With r2SCAN+U, we obtain for cubic copper oxoselenite an enthalpy of formation of -0.86 eV per atom.
Calculations on AgCdAuSnS4 (space group I-4) with r2SCAN+rVV10 yield an enthalpy of formation of -0.35 eV per atom.
Calculations on Sr3Al2N4 (space group Pnna) with r2SCAN+rVV10 yield an enthalpy of formation of -1.28 eV per atom.
With HSE06, we obtain for normal spinel ferrous orthotitanate an enthalpy of formation of -2.28 eV per atom. Experimentally, it has a formation enthalpy of -1497.4 kJ/mol (ulvospinel, 298.15 K).